crystal; symmetry; case; theory; remark; result
α-Ga₄GeO₈; -; +3% uniaxial strain along [010]; r2SCAN; -; "strain energy 8.530 meV per atom; uniaxial normal stress (compression negative) 8.355 GPa"
Hf₃Ti₂Se₉Te; #156; -4.5% uniaxial strain along [11-20], other dimensions held; rev-vdW-DF2; -; "strain energy 18.01 meV per atom; uniaxial normal stress (compression negative) -5.402 GPa"
La2Pd4GaAl3; P-4m2; -2.4% uniaxial strain along [001]; r2SCAN; doubtful; strain energy 1.427 meV per atom
Ti₄Si₃Ge; #10; +4.5% uniaxial strain along [100]; WC; doubtful; strain energy 9.907 meV per atom
Mg₄Pt₂GaSn; #187; -0.5% uniaxial strain along [1-100]; SevenNet-0 (machine-learned potential); -; "strain energy 0.088 meV per atom; uniaxial normal stress (compression negative) -0.290 GPa"
Lu₂AlNbO₇; #8; -0.8% biaxial strain in the (001) plane; LAK; -; "strain energy 1.563 meV per atom; avg. in-plane stress (+ = tension) -1.792 GPa"
hexagonal Gd₂O₃; -; -1.6% biaxial strain in the (11-20) plane; PET-OMat-S (machine-learned potential); -; "strain energy 4.153 meV per atom; avg. in-plane stress (+ = tension) -2.826 GPa"
gray As; #166; -1% uniaxial strain along [1-100]; PET-OMAD-S+D3(BJ) (machine-learned potential); doubtful: it relaxed to a cell whose proportions differ from the given one's by over 8%; "strain energy 0.582 meV per atom; uniaxial normal stress (compression negative) -0.971 GPa"
tetragonal InTe; -; -1.6% biaxial strain in the (100) plane; PET-OMat-S (machine-learned potential); -; "strain energy 2.020 meV per atom; avg. in-plane stress (+ = tension) -0.644 GPa"
TiRuAl₂; #216; +1.5% biaxial strain in the (111) plane; MACE-MPA-0 (machine-learned potential); -; "strain energy 5.538 meV per atom; avg. in-plane stress (+ = tension) 3.909 GPa"
Nb₂Co; #164; -3% biaxial strain in the (0001) plane; SevenNet-0 (machine-learned potential); -; "strain energy 16.52 meV per atom; avg. in-plane stress (+ = tension) -5.566 GPa"
Hg2Cd3Se4Te; Imm2; +2% biaxial strain in the (100) plane, other dimensions held; Stillinger-Weber (force field); -; "strain energy 8.154 meV per atom; avg. in-plane stress (+ = tension) 2.183 GPa"
Ag₂O₃; #43; +2% biaxial strain in the (100) plane, other dimensions held; MACE-MPA-0 (machine-learned potential); -; "strain energy 4.449 meV per atom; avg. in-plane stress (+ = tension) 2.508 GPa"
Ag3Mn3VS8; R-3m; -0.75% biaxial strain in the (0001) plane; SevenNet-l3i5 (machine-learned potential); -; "strain energy 0.572 meV per atom; avg. in-plane stress (+ = tension) -0.651 GPa"
InAl₅As₃P₃; #156; -2.25% uniaxial strain along [11-20]; SevenNet-l3i5 (machine-learned potential); -; "strain energy 3.311 meV per atom; uniaxial normal stress (compression negative) -2.057 GPa"
C₄H₄N₈O₂; #14; +2.4% uniaxial strain along [001], other dimensions held; r2SCAN+D3(BJ); -; "strain energy 0.565 meV per atom; uniaxial normal stress (compression negative) 0.723 GPa"
Ba₂Pd₆GaAs; #166; -1.5% uniaxial strain along [0001]; r2SCAN+rVV10; -; "strain energy 1.113 meV per atom; uniaxial normal stress (compression negative) -1.059 GPa"
Hg3Zn5S6Se2; P3m1; -0.8% biaxial strain in the (0001) plane; Stillinger-Weber (force field); -; "strain energy 1.039 meV per atom; avg. in-plane stress (+ = tension) -0.920 GPa"
ScAlCl₆; -; two-dimensional crystal, +3% biaxial strain in its plane; PBEsol; -; "strain energy 8.621 meV per atom; average in-plane stress (tensile positive) 1.098 N/m"
Mg₂Hg₆S₅Se₃; #156; +1.2% biaxial strain in the (11-20) plane; BEEF-vdW; -; "strain energy 1.433 meV per atom; avg. in-plane stress (+ = tension) 0.728 GPa"
Sr2WTiO6; C2/m; -2.4% uniaxial strain along [100], other dimensions held; PBEsol; doubtful; strain energy 7.063 meV per atom
C6H8N2O2; P21/c; -1.2% biaxial strain in the (001) plane; rVV10; -; "strain energy 0.235 meV per atom; avg. in-plane stress (+ = tension) -0.389 GPa"
SrPd₂AsP₃; #44; +1.6% biaxial strain in the (010) plane; HSE06; -; "strain energy 6.165 meV per atom; avg. in-plane stress (+ = tension) 2.901 GPa"
SiP2O7; P63/m; -2% biaxial strain in the (0001) plane; MACE-MPA-0 (machine-learned potential); -; "strain energy 4.513 meV per atom; avg. in-plane stress (+ = tension) -3.129 GPa"